DFT results

- Si(111):H, reaction BH3(g) + H* → BH2* + H2(g) (exchange with a surface group; the two bonds swap partners) at a surface Si atom, 1.15 nm² cell: rev-vdW-DF2//r2SCAN+rVV10 (remark: not checked against measurements) adsorption energy before reaction (negative if bound) -0.79 eV, energy change on going from the separated reactants to the separated products -0.04 eV